r²SCAN run on 9R-BaRuO3(10-11), top layer BaO, then Ba, from the bulk band edges finished: ionization potential (IP) = 2.45 eV
r²SCAN with HSE06 band edges run on ordered Al2CSe0.5S0.5 (space group #82), Al vacancy finished: (3+/2+) triple donor level above the valence band = 0.36 eV, (3+/2+) triple donor level below the conduction band = 1.93 eV, (2+/1+) double donor level above the valence band = 0.90 eV, (2+/1+) double donor level below the conduction band = 1.38 eV, (1+/1−) transition level above the valence band = 1.11 eV, (1+/1−) transition level below the conduction band = 1.17 eV
r²SCAN run on CaYCuSe2S (space group Cmcm), (010) surface, ending in Ca over 2 Se, from the bulk band edges finished: conduction band minimum below the vacuum level = 2.25 eV
r²SCAN with HSE06 band edges run on Ca3AlP3 (space group Pnma), C on P's site, site 4c at 0.04 0.25 0.35 (remark: further charges may be stable) finished: acceptor ionization energy (0/1−) = 0.26 eV, (0/1−) acceptor level below the conduction band = 1.30 eV
r²SCAN with HSE06 band edges run on ordered BeGe0.5Si0.5As2 (space group #82), Be-site Al, growth environment most conducive to this defect, lattice site 2c (0, 0.5, 0.25) finished: formation energy at the VBM for charge state +1 = -0.14 eV, formation energy at the VBM for charge state 0 = 1.08 eV
HSE06 run on ordered Hg0.5Cd0.5O (space group #166), Hg-site Er (remark: 4f levels left out) finished: (1+/0) donor level above the valence band = 1.20 eV, donor ionization energy (1+/0) = 0.72 eV
HSE06 run on BaCuSi2P3 (space group P21/m), O on P's site, site 4f at 0.38 0.55 0.25 finished: (1+/1−) transition level above the valence band = 0.84 eV, (1+/1−) transition level below the conduction band = 0.29 eV
PBE0 run on ordered Hf0.5Zr0.5O2 (space group #7), Hf-site Mg next to Hf-site Mg, ordered alloy structure (remark: the host may rearrange around Mg_Hf–Mg_Hf(0); the host may rearrange around Mg_Hf(0)) finished: E_bind (Mg_Hf^{×} + Mg_Hf^{×} → (Mg_Hf–Mg_Hf)^{×}, > 0 is attractive) = 1.96 eV
r²SCAN+rVV10 with HSE06 band edges run on ordered CuIn0.5Al0.5Te2 (space group #121), Cu-on-In antisite defect, at the allowed chemical potentials that minimize its formation energy (remark: further charges may be stable) finished: formation energy with the Fermi level at midgap = 0.43 eV
r²SCAN run on Ag2GeS3(0 1 0) (space group #36), top layer Ag2S, then Ge finished: direction-averaged surface stress (tensile positive) = -0.1 N/m
PBE0 run on monoclinic Ga2O3, O vacancy next to Ga-site Mg finished: (1+/1−) transition level above the valence band = 3.39 eV
r²SCAN with HSE06 band edges run on triclinic CaGe2O5, interstitial O, at the allowed chemical potentials that minimize its formation energy (remark: further charges may be stable) finished: formation energy with the Fermi level at midgap = 2.83 eV